Compound; Case; Functional; Remark; Effective electron–electron correlation energy U [eV]
an interstitial O2 molecule in amorphous In-Ga-Zn oxide (In:Ga:Zn = 3:1:2); at a site beside a void where it rests at charge 0 as a triplet O2 molecule, with O bonded to Zn at 2.45 Å, and O bonded to no metal; HSE06 hybrid DFT; "a learned potential made the glass; not checked against measurements, and a related check on crystals missed; one site in one model; includes a lasting rearrangement of the glass"; -0.03